{"compound": "Mn_3 on clean β-Si3N4(0001)", "system": "not reacted with the substrate", "method": "r2SCAN+rVV10", "remark": "this method missed its lab check; an atom lies within the surface; the surface is metastable, as it has a lower form", "heaped or upright form energy, taken relative to the flat-lying form [eV]": 1.28}
{"compound": "3C-CSi", "space_group": "F-43m", "system": "aluminum–vacancy complex (Al(Si)–V(C)), 3C polytype, charge 0, spin 1/2, about Cs symmetry, nucleus: Si with 3 C at 1.87 to 1.90 Å, with the most spin", "method": "DD-PBE0 on HSE06 geometries", "remark": "the isotropic part lacks core polarization", "²⁹Si Fermi contact term [MHz]": -319, "anisotropic HF interaction constant b for ²⁹Si (defined by A∥ = a + 2b) [MHz]": -43.1}